Compound  Case  Theory  Remark  Result
clean, unfunctionalized surface of amorphous HfO2  reaction [C4H9S]* + MoCl5 → Cl* + [C4H9S]MoCl4 at a full inhibitor layer of butanethiol (bound by BuSH → C4H9S* + H*; 0.8 per nm²), supercell area 1.19 nm², p_gas = 10 Pa  transition-state theory on r²SCAN+rVV10  not checked against measurements; one patch of a glass that a learned potential made; with estimated vibrations  log10(r_net / s⁻¹) per site at 250 °C, competing reactions neglected -0.2; log10(r_net / s⁻¹) per site at 400 °C, competing reactions neglected 2.8; log10(r_net / s⁻¹) per site at 550 °C, competing reactions neglected 4.0
a-SiO2 with a surface OH coverage of 4.1 per nm²  reaction Ru(acac)2(CO)2 → Ru(acac)2(CO)* + CO (Ru(acac)2(CO)2 = bis(acetylacetonato)dicarbonylruthenium) at a full inhibitor layer of (dimethylamino)trimethylsilane (bound by SiMe3(NMe2) + H* → SiC3H9* + C2H7N; 2.8 per nm²), supercell area 1.45 nm², p_gas = 10 Pa  transition-state theory on rev-vdW-DF2//r²SCAN+rVV10  not checked against measurements; a higher saddle may lie on the way; from a constrained structure, not a true saddle; one patch of a glass that a learned potential made; the separated products may be too high; the slab has a lower form; with estimated vibrations  log10(r_net / s⁻¹) per site at 150 °C, competing reactions neglected -35.7; log10(r_net / s⁻¹) per site at 250 °C, competing reactions neglected -29.6; log10(r_net / s⁻¹) per site at 350 °C, competing reactions neglected -25.4
bare TiN(100)  reaction Mo(C6H6)2 → C12H11Mo* + H* (by C-H scission, on the surface's metal atoms) at a full inhibitor layer of bis(dimethylamino)dimethylsilane (bound by SiMe2(NMe2)2 → SiC4H12N* + C2H6N*; 1.1 per nm²), 1.78 nm² cell, gas at 10 Pa  transition-state theory on rev-vdW-DF2//r²SCAN+rVV10  not checked against measurements; a structure isn't fully relaxed; assumes that the H is carried off; from a constrained structure, not a true saddle; its electronic state is in doubt; with estimated vibrations  log10(r_net / s⁻¹) per site at 150 °C, competing reactions neglected -16.6; log10(r_net / s⁻¹) per site at 250 °C, competing reactions neglected -13.4; log10(r_net / s⁻¹) per site at 350 °C, competing reactions neglected -11.2
clean W(110)  reaction Hf(NEtMe)4 → Hf(NEtMe)3* + NEtMe* (Hf(NEtMe)4 = tetrakis(ethylmethylamido)hafnium) at a full inhibitor layer of 3-hexyne (bound by hexyne → C6H9* + ½ H2; 3.4 per nm²), supercell area 1.48 nm², p_gas = 10 Pa  transition-state theory on r²SCAN+rVV10  not checked against measurements; from a constrained structure, not a true saddle; the final products' energy is unknown; with estimated vibrations  log10(r_net / s⁻¹) per site at 150 °C, competing reactions neglected -65.3; log10(r_net / s⁻¹) per site at 250 °C, competing reactions neglected -54.2; log10(r_net / s⁻¹) per site at 350 °C, competing reactions neglected -46.6
a-Al2O3 with a surface OH coverage of 7.2 per nm²  reaction MoCl5 → MoCl4* + Cl* at a full inhibitor layer of acetic acid (bound by AcOH + OH* → C2H3O2* + H2O; 5.4 per nm²), supercell area 1.11 nm², p_gas = 10 Pa  transition-state theory on r²SCAN+rVV10  not checked against measurements; from a constrained structure, not a true saddle; one patch of a glass that a learned potential made; the final products' energy is unknown; the reference layer relaxed to a lower form; the slab has a lower form; with estimated vibrations  log10(r_net / s⁻¹) per site at 250 °C, competing reactions neglected -28.9; log10(r_net / s⁻¹) per site at 400 °C, competing reactions neglected -23.0; log10(r_net / s⁻¹) per site at 550 °C, competing reactions neglected -19.2
amorphous TiO2 with 4.1 OH per nm²  reaction [C4H9S]* + Ti(NMe2)4 → NMe2* + [C4H9S]Ti(NMe2)3 (Ti(NMe2)4 = tetrakis(dimethylamido)titanium) at a full inhibitor layer of butanethiol (bound by BuSH + OH* → C4H9S* + H2O; 2.7 per nm²), 1.46 nm² cell, gas at 10 Pa  transition-state theory on rev-vdW-DF2//r²SCAN+rVV10  not checked against measurements; in the adsorbed product the ligand only bridges to the surface; no saddle was found; one patch of a glass that a learned potential made; the products lie above the transition state; with estimated vibrations  log10(r_net / s⁻¹) per site at 150 °C, competing reactions neglected 1.1; log10(r_net / s⁻¹) per site at 250 °C, competing reactions neglected 1.6; log10(r_net / s⁻¹) per site at 350 °C, competing reactions neglected 1.3
beta-Si3N4 (0001) with 6.0 OH and 6.0 NH groups per nm²  reaction OH* + aniline → NHPh* + H2O, supercell area 1.50 nm², p_gas = 10 Pa  transition-state theory on optB88-vdW//r²SCAN+rVV10  r2SCAN+rVV10 missed its lab check on sticking probabilities; the slab has a lower form  log10(r_net / s⁻¹) per site at 150 °C, competing reactions neglected -21.4; log10(r_net / s⁻¹) per site at 250 °C, competing reactions neglected -17.6; log10(r_net / s⁻¹) per site at 350 °C, competing reactions neglected -14.9; log10(r_net / s⁻¹) per site at 450 °C, competing reactions neglected -13.0
bare Ru(0001)  reaction [C7H5O]* + Ru(tmm)(CO)3 → [C7H5O]Ru(tmm)(CO)2* + CO (Ru(tmm)(CO)3 = tricarbonyl(trimethylenemethane)ruthenium) at a full inhibitor layer of benzaldehyde (bound by benzaldehyde → C7H5O* + ½ H2; 2.5 per nm²), 1.57 nm² cell, gas at 10 Pa  transition-state theory on optB88-vdW//r²SCAN+rVV10  not checked against measurements; an unconfirmed saddle; with estimated vibrations  log10(r_net / s⁻¹) per site at 150 °C, competing reactions neglected -11.2; log10(r_net / s⁻¹) per site at 250 °C, competing reactions neglected -9.3; log10(r_net / s⁻¹) per site at 350 °C, competing reactions neglected -8.0
clean Mo(110)  reaction [C5H7O2]* + Ru(EtCp)2 → EtCp* + [C5H7O2]Ru(EtCp)* (Ru(EtCp)2 = bis(ethylcyclopentadienyl)ruthenium) at a full inhibitor layer of acetylacetone (enol) (bound by Hacac → C5H7O2* + ½ H2; 3.3 per nm²), less one molecule per cell,, supercell area 1.54 nm², p_gas = 10 Pa  transition-state theory on optB88-vdW//r²SCAN+rVV10  not checked against measurements; from a constrained structure, not a true saddle; the final products' energy is unknown; the reference layer relaxed to a lower form; with estimated vibrations  log10(r_net / s⁻¹) per site at 150 °C, competing reactions neglected -47.8; log10(r_net / s⁻¹) per site at 250 °C, competing reactions neglected -39.0; log10(r_net / s⁻¹) per site at 350 °C, competing reactions neglected -32.9